VPO4F in C2/c, Ti substituting for V, 1 in 4 | HSE06 hybrid DFT | calculated occupied-unoccupied gap: 2.880 eV | net magnetic moment of the simulation cell (spin only): 3 μB | maximum spin magnetic moment on a single atom: 0.996 μB
SnGeSi3 in R-3m, rhombohedral, substitutional bismuth impurity at the tin site, 1/6 substitution | r2SCAN meta-GGA | calculated occupied-unoccupied gap: 0.000 eV
Mg3Zn4Se7 in R3m, Bi substituting for Se (site 7 of 7), 1 in 21 | r2SCAN meta-GGA | calculated occupied-unoccupied gap: 0.226 eV
ramsdellite titanium dioxide, substitutional calcium impurity at the titanium site, doped with 25% calcium | DD-PBE0 | calculated occupied-unoccupied gap: 1.917 eV | net magnetic moment of the simulation cell (spin only): 2 μB | maximum spin magnetic moment on a single atom: 1.036 μB
CdAl2Te4 in P-42m, tetragonal, substitutional germanium impurity at the aluminum site, 1/8 substitution | HSE12s | calculated occupied-unoccupied gap: 0.217 eV | maximum spin magnetic moment on a single atom: 0.109 μB
In5Al3As4Sb4 in R3m, rhombohedral, substitutional tellurium impurity at the antimony site (site 4 of 4), 1/12 substitution | HSE06 hybrid DFT | calculated occupied-unoccupied gap: 0.000 eV
BaPbHf2O6 in Amm2, orthorhombic, substitutional gallium impurity at the lead site, 1/4 substitution | r2SCAN+rVV10 | calculated occupied-unoccupied gap: 1.294 eV
InAlAsSb in R3m | r2SCAN meta-GGA | calculated occupied-unoccupied gap: 0.100 eV
monoclinic gadolinia in C2/m, monoclinic, substitutional europium impurity at the gadolinium site (site 2 of 3), 1/12 substitution | PBE0 | calculated occupied-unoccupied gap: 4.180 eV | net magnetic moment of the simulation cell (spin only): 83 μB | maximum spin magnetic moment on a single atom: 6.926 μB
alpha-Cs3Sb2Cl9 in P-3m1, Cd substituting for Sb, 25% Cd | SCAN | calculated occupied-unoccupied gap: 0.000 eV
C40 chromium disilicide in P6222, hexagonal, substitutional sulfur impurity at the silicon site, 1/18 substitution | DFT-LDA | calculated occupied-unoccupied gap: 0.000 eV
HgMnF6 in R-3, rhombohedral, neutral fluorine vacancy, periodic cell with 32 atoms | DFT (PBEsol) | calculated occupied-unoccupied gap: 0.591 eV
SrAuP in P63/mmc, hexagonal, substitutional lead impurity at the gold site, 1/8 substitution | DFT-LDA | calculated occupied-unoccupied gap: 0.000 eV
Ag3PSe4 in Pmn21, orthorhombic, substitutional chromium impurity at the phosphorus site, 1/4 substitution | DFT (PBEsol) | calculated occupied-unoccupied gap: 0.033 eV
PbCdSn2Se4 in Pm, monoclinic, substitutional gallium impurity at the tin site (site 2 of 2), 1/8 substitution | HSE06 hybrid DFT | calculated occupied-unoccupied gap: 0.000 eV
BaMg2As2 in I4/mmm, neutral Li interstitial, 45-atom cell | HSE06 hybrid DFT | calculated occupied-unoccupied gap: 0.000 eV
In2Ga4AlSb7 in Imm2, orthorhombic, neutral interstitial hydrogen atom, periodic cell with 28 atoms | DFT-LDA | calculated occupied-unoccupied gap: 0.000 eV
TiMo3Se4Te4 in P3m1, trigonal, neutral antisite tellurium on the selenium sublattice (site 4 of 4), periodic cell with 36 atoms | HSE06 hybrid DFT | calculated occupied-unoccupied gap: 0.029 eV
Ba2LaRuO6 in R-3, Se substituting for Ru, 1 in 4 | r2SCAN meta-GGA (remark: not the ground state) | calculated occupied-unoccupied gap: 0.000 eV
CdHg2ZnS4 in P3m1, trigonal, substitutional gallium impurity at the cadmium site, 1/4 substitution | vdW-DF3-opt2 | calculated occupied-unoccupied gap: 0.000 eV
InSb5Te9 in P3m1, trigonal, substitutional silicon impurity at the antimony site (site 4 of 5), doped with 6.67% silicon | r2SCAN+rVV10 (remark: doubtful: the moment doesn't fit the electron count, so bands are partly filled on this k-mesh) | calculated occupied-unoccupied gap: 0.000 eV
Mg3Nb6O11 in P-3m1, trigonal, substitutional phosphorus impurity at the oxygen site (next to 1 Mg and 3 Nb), 1/22 substitution | r2SCAN meta-GGA | calculated occupied-unoccupied gap: 0.000 eV
Ga6AlAs6Sb in R3m, rhombohedral, neutral arsenic vacancy (site 5 of 6), periodic cell with 42 atoms | r2SCAN+D3(BJ) | calculated occupied-unoccupied gap: 0.000 eV
NaBa4CuC2O10 in I-42m, tetragonal, neutral carbon vacancy, periodic cell with 36 atoms | r2SCAN+rVV10 | calculated occupied-unoccupied gap: 1.150 eV
2H-indium arsenide, substitutional germanium impurity at the indium site, 1/18 substitution | HSE06 hybrid DFT | calculated occupied-unoccupied gap: 0.000 eV
In3GaAl2Sb6 in P2 | DFT-LDA | calculated occupied-unoccupied gap: 0.048 eV
8H-zinc sulphide, substitutional iodine impurity at the sulfur site (site 4 of 4), doped with 3.12% iodine | r2SCANh | calculated occupied-unoccupied gap: 0.000 eV
In2SbBi in P-4m2, tetragonal | DFT (PBEsol) | calculated occupied-unoccupied gap: 0.000 eV
Hg6SeTe5 in P2, monoclinic, neutral antisite tellurium on the mercury sublattice (site 2 of 4), periodic cell with 24 atoms | DFT-LDA | calculated occupied-unoccupied gap: 0.000 eV
pyrochlore indium germanate, substitutional rhodium impurity at the germanium site, 1/8 substitution | HSE06 hybrid DFT | calculated occupied-unoccupied gap: 1.620 eV | net magnetic moment of the simulation cell (spin only): 1 μB | maximum spin magnetic moment on a single atom: 0.653 μB
YTiSi2O7 in C2, monoclinic, neutral oxygen vacancy (site 2 of 4), periodic cell with 33 atoms | HSE06 hybrid DFT | calculated occupied-unoccupied gap: 2.946 eV | net magnetic moment of the simulation cell (spin only): 3 μB | maximum spin magnetic moment on a single atom: 0.773 μB
SrCuO6I in P312, trigonal, neutral native oxygen interstitial, periodic cell with 27 atoms | r2SCAN+D3(BJ)-ATM | calculated occupied-unoccupied gap: 0.641 eV